Q: What does HSE06 give for absorbed moisture (a single H2O, molecular or as two -OH groups) in low-density amorphous InGaZnO4 at 4.75 g/cc (at a site beside a void where it rests at charge 0 as two hydroxyls, with O bonded to Ga at 1.84 Å, In at 2.45 Å, and O bonded to Zn at 1.92 Å, In at 2.25 Å) (remark: a learned potential made the glass; not checked against measurements, and a related check on crystals missed; one site in one model)?
A: The ΔE(molecule → 2 OH) is -0.36 eV.

Task: estimate the r2SCAN result for one added water molecule (whole or as two hydroxyls) in amorphous In-Ga-Zn oxide (In:Ga:Zn = 3:1:1) (at a site beside a void where it rests at charge 0 as two hydroxyls, with O bonded to In at 2.15 Å, In at 2.18 Å, Zn at 2.24 Å, and O bonded to In at 2.12 Å, In at 2.29 Å) (remark: a learned potential made the glass; not checked against measurements, and a related check on crystals missed; one site in one model).
Answer: ΔE(molecule → 2 OH) -0.44 eV

Task: estimate the HSE06 result for one added water molecule (whole or as two hydroxyls) in amorphous In-Ga oxide (In:Ga = 1:2) (at a site beside a void where it rests at charge 0 as two hydroxyls, with O bonded to Ga at 1.85 Å, Ga at 2.02 Å, and O bonded to Ga at 1.84 Å, Ga at 1.87 Å) (remark: a learned potential made the glass; not checked against measurements, and a related check on crystals missed; one site in one model).
Answer: ΔE(molecule → 2 OH) -1.39 eV

Task: estimate the HSE06 (relaxed in HSE06) result for a water interstitial (H2O or 2 OH) in amorphous In-Ga-Zn oxide of atomic ratio In:Ga:Zn = 2:3:1 (at a site beside a void where it rests at charge 0 as two hydroxyls, with O bonded to Zn at 2.03 Å, In at 2.17 Å, In at 2.49 Å, and O bonded to Zn at 2.00 Å, In at 2.18 Å, In at 2.29 Å) (remark: a learned potential made the glass; not checked against measurements, and a related check on crystals missed; one site in one model).
Answer: ΔE(molecule → 2 OH) -0.72 eV

Q: What does HSE06 (relaxed in HSE06) give for a water interstitial (H2O or 2 OH) in amorphous In-Ga-Zn oxide of atomic ratio In:Ga:Zn = 2:1:2 (at a site beside a void where it rests at charge 0 as two hydroxyls, with O bonded to In at 2.11 Å, In at 2.22 Å, and O bonded to Ga at 1.85 Å, In at 2.16 Å) (remark: a learned potential made the glass; not checked against measurements, and a related check on crystals missed; one site in one model)?
A: The ΔE(molecule → 2 OH) is -0.31 eV.

Task: estimate the HSE06 (relaxed in HSE06) result for one added water molecule (whole or as two hydroxyls) in amorphous In-Zn oxide (In:Zn = 1:5) (at a site beside a void where it rests at charge 0 as two hydroxyls, with O bonded to Zn at 1.97 Å, Zn at 2.07 Å, Zn at 2.10 Å, and O bonded to Zn at 1.94 Å, Zn at 2.01 Å, In at 2.21 Å) (remark: a learned potential made the glass; not checked against measurements, and a related check on crystals missed; one site in one model).
Answer: ΔE(molecule → 2 OH) -0.99 eV

Task: estimate the DD-PBE0 result for a water interstitial (H2O or 2 OH) in amorphous In-Ga-Zn oxide of atomic ratio In:Ga:Zn = 1:1:4 (at a site beside a void where it rests at charge 0 as two hydroxyls, with O bonded to Zn at 2.06 Å, Zn at 2.07 Å, Zn at 2.14 Å, and O bonded to Ga at 2.02 Å, Zn at 2.03 Å, Zn at 2.24 Å) (remark: a learned potential made the glass; not checked against measurements, and a related check on crystals missed; one site in one model).
Answer: ΔE(molecule → 2 OH) -0.61 eV

Q: What does HSE06 give for a water interstitial (H2O or 2 OH) in amorphous In-Ga-Zn oxide of atomic ratio In:Ga:Zn = 3:2:1 (mean over sites beside voids) (remark: a learned potential made the glass; not checked against measurements, and a related check on crystals missed)?
A: The ΔE(molecule → 2 OH) is -0.52 eV.

Task: estimate the r2SCAN result for a water interstitial (H2O or 2 OH) in amorphous In-Ga-Zn oxide of atomic ratio In:Ga:Zn = 1:3:6 (at a site beside a void where it rests at charge 0 as two hydroxyls, with O bonded to Ga at 1.93 Å, Zn at 2.18 Å, In at 2.28 Å, and O bonded to Zn at 2.00 Å, Zn at 2.08 Å, Ga at 2.12 Å) (remark: a learned potential made the glass; not checked against measurements, and a related check on crystals missed; one site in one model).
Answer: ΔE(molecule → 2 OH) -0.26 eV

Task: estimate the HSE06 (relaxed in HSE06) result for a water interstitial (H2O or 2 OH) in amorphous In-Ga-Zn oxide of atomic ratio In:Ga:Zn = 1:1:2 (at a site beside a void where it rests at charge 0 as two hydroxyls, with O bonded to Zn at 1.92 Å, Zn at 2.08 Å, In at 2.35 Å, and O bonded to Ga at 1.83 Å, Zn at 1.97 Å) (remark: a learned potential made the glass; not checked against measurements, and a related check on crystals missed; one site in one model).
Answer: ΔE(molecule → 2 OH) -0.94 eV

Task: estimate the DD-PBE0 result for a water interstitial (H2O or 2 OH) in amorphous In-Ga-Zn oxide of atomic ratio In:Ga:Zn = 5:1:6 (at a site beside a void where it rests at charge 0 as a whole molecule, with O bonded to Zn at 2.05 Å, Zn at 2.29 Å) (remark: a learned potential made the glass; not checked against measurements, and a related check on crystals missed; one site in one model).
Answer: ΔE(molecule → 2 OH) 0.04 eV

Task: estimate the r2SCAN result for one added water molecule (whole or as two hydroxyls) in amorphous In-Zn oxide (In:Zn = 1:3) (at a site beside a void where it rests at charge 0 as two hydroxyls, with O bonded to Zn at 1.95 Å, Zn at 2.09 Å, Zn at 2.13 Å, and O bonded to Zn at 2.01 Å, In at 2.19 Å, Zn at 2.46 Å) (remark: a learned potential made the glass; not checked against measurements, and a related check on crystals missed; one site in one model; includes a lasting rearrangement of the glass).
Answer: ΔE(molecule → 2 OH) -0.72 eV